First-principles data

Within DFT-r2SCAN, monoclinic ZrHfSiGe (space group Pm) (same cell size and shape as HfTiSiGe) is found to have a density of states within about 0.2 eV of the Fermi level of 0.227 states/eV per atom. Within EAM (force field), rhombohedral NiPt2CoFe4 (space group R3m) is found to have a bulk modulus of 224 GPa. cubic YF3 (space group Fm-3m) (same cell size and shape as BiF3) was studied in DFT-PBEsol, where its mean electron mass equals 0.95 m_e. cubic TiBaO3 (space group Pm-3m) ((111) biaxial strain, ε = +2%) was studied in r2SCANh, where its theoretical band gap equals 2.69 eV. Experimentally, unstrained TiBaO3 (Pm-3m) has a band gap of 3.41 eV (thermal gap from high-temperature equilibrium conductivity (above 600 C), conductivity minimum vs PO2). rhombohedral GaIn3SbP3 (space group R3m) ((0001) biaxial strain, ε = -1.5%) was studied in DFT-r2SCAN, where its volume equals 25.9 Å³/atom. Within PBE+U, monoclinic V4SrO8 (space group C2/m) is found to have a net moment of 0.15 μB/atom. A freestanding sheet of PbO was studied in DFT-PBEsol, where its electron affinity equals 2.18 eV. monoclinic Tl2CO3 (space group C2/m) ((010) in-plane biaxial strain of +4.5%, no out-of-plane cell relaxation) was studied in mBJ, where its mean electron mass equals 0.77 m_e. Within DFT-PBE, hexagonal WP (space group P63mc) (remark: doubtful) is found to have a mean Fermi velocity of 4.379 10⁵ m/s. Within DFT-PBEsol, orthorhombic SrGe6N8 (space group Imm2) (same cell size and shape as SrSi6N8) is found to have a theoretical band gap of 2.76 eV. Within DFT-r2SCAN, CuAu-ordered InGaSb2 (at 1.5 gigapascals) (remark: doubtful; without LO-TO splitting) is found to have a top optical phonon of 207 cm-1. monoclinic AlSc2BN4 (space group Pm) was studied in DFT (LDA), where its theoretical band gap equals 0.26 eV. γ-VH2 (space group Fm-3m) was studied in DFT-PBE, where its density of states within about 0.2 eV of the Fermi level equals 0.480 states/eV per atom and its mean Fermi velocity equals 3.403 10⁵ m/s. tetragonal Tl2Ga3InP6 (space group P-4m2) was studied in PBE0@PBE, where its theoretical band gap equals 1.76 eV. Within DFT-PBE, monoclinic NbAlO4 (+1% uniaxial deformation along [100]) is found to have a longest distance from Al to its first shell of neighbours of 1.995 Å and a mean transverse strain of -0.286 %. monoclinic RuAs4 (space group P21/c) was studied in DFT-PBE, where its theoretical band gap equals 0.00 eV. Within DFT-r2SCAN, L12 Rh3Nb (at 7.5 gigapascals) is found to have a density of states within about 0.2 eV of the Fermi level of 0.511 states/eV per atom and a mean Fermi velocity of 5.643 10⁵ m/s. Within SevenNet-l3i5 (machine-learned potential), trigonal Ge7Sn (space group P3m1) ((0001) biaxial strain, ε = +3%) is found to have an energy relative to the unstrained cell of 11.93 meV/atom and a mean in-plane stress, positive in tension of 2.428 GPa. monoclinic SnHfS4 (space group P2/m) was studied in PET-MAD-S 1.6+D3(BJ) (machine-learned potential), where its energy of formation equals -1.21 eV/atom. trigonal Ba2SbI (space group P3m1) was studied in DFT-PBEsol, where its elastic constant C11 equals 29.92 GPa, its elastic constant C12 equals 13.14 GPa, its elastic constant C13 equals 15.52 GPa, its elastic constant C33 equals 37.99 GPa and its elastic constant C44 equals -1.60 GPa. tetragonal Bi4MnRuBa2 (space group I-4m2) was studied in AM05 (remark: doubtful), where its density of states within about 0.2 eV of the Fermi level equals 1.119 states/eV per atom. Within SevenNet-0 (machine-learned potential), rock salt HfC (space group Fm-3m) ((001) biaxial strain, ε = -1%) (remark: without LO-TO splitting) is found to have a top optical phonon of 399 cm-1. In2GaAlN4 (space group Pm) was studied in DFT-PBE, where its volume equals 13.4 Å³/atom. hexagonal PbGa2MnO6 (space group P-6m2) was studied in DFT-PBE, where its net moment equals 0.39 μB/atom. tetragonal In4La3Ge (space group I4/mcm) was studied in CHGNet 0.3.0 (machine-learned potential), where its volume equals 28.7 Å³/atom. Within DFT-PBEsol, tetragonal Zr6Ba2BCl17 (space group I4/m) ((110) biaxial strain, ε = -2.4%) is found to have a theoretical smallest direct gap of 1.072 eV. Within DFT-PBE, orthorhombic Zr5MgBa4O15 (space group Cmmm) is found to have a mean electron mass of 0.83 m_e. cubic PbAgLi2 (space group F-43m) was studied in rev-vdW-DF2, where its bulk modulus equals 39 GPa. Within PBE+D3(BJ), Ca3Ga2O5Cl2 (space group I4/mmm) (-1% uniaxial strain along [110]) is found to have a volume of 14.1 Å³/atom. tetragonal AlGa2Sb3 (space group I-4m2) (shear strain of +1.5% between the [110] and [001] directions) was studied in optB88-vdW, where its energy relative to the unstrained cell equals 0.667 meV/atom and its shear stress equals 0.486 GPa. orthorhombic Al2Ga2SbPAs2 (space group Aem2) ((010) biaxial strain, ε = -4.5%) was studied in mBJ, where its hole mass (harmonic mean over directions) equals 0.257 m_e. Within DFT (LDA), MoMn3O8 (space group P2/m) (+2% biaxial strain in the (001) plane) is found to have a net moment of 0.29 μB/atom.